DFT results

crystal	symmetry	system	method	result
K6H4O	R-3c	-	r²SCAN+rVV10	ρ_calc 1.66 g/cm^3; decomposition energy ΔEd (compound minus competing phases) 62 meV atom⁻¹; cohesive energy 2.12 eV per atom
lithium borocarbide (LiBC)	P-6m2	-	r2SCAN	magnetic moment per atom 0.00 μB per atom
Ni4ZrHf3	Imm2	-	r2SCAN	average energy of a set of vacancies 2.24 eV
aluminum arsenate (AlAsO4)	P2/c	(0 1 0) face	r2SCAN	ionization energy (IE) calculated with a semilocal XC functional 9.20 eV; semilocal EA 5.75 eV
Hf7TeO16	P21	-	r2SCAN	magnetic moment per atom 0.00 μB per atom
Ru2SmSi2	Pnma	(0 0 1) face	r2SCAN	γ_surf 1.63 J/m²
WHf3C4	Cmmm	-	r2SCAN	shear modulus of elasticity 212 GPa; Young's modulus E 507 GPa
Mo3O8	P21	-	r²SCAN+U	shear modulus of elasticity 33 GPa; Young's modulus E 89 GPa
MgAl12	R-3	-	r2SCAN	magnetic moment per atom 0.00 μB per atom
LiMgCuAl	F-43m	-	PBEsol	ρ_calc 3.48 g/cm^3; decomposition energy ΔEd (compound minus competing phases) 6 meV atom⁻¹; electronic DOS g(EF) 0.24 per eV per atom
WB6O12	R-3	-	r²SCAN, with faces that a learned potential relaxed and DFT didn't	5 nm particle formation energy from slabs optimized with a machine learning potential rather than DFT -2.396 eV per atom
GaTi2Ge	P4/mmm	-	LDA	magnetic moment per atom 0.00 μB per atom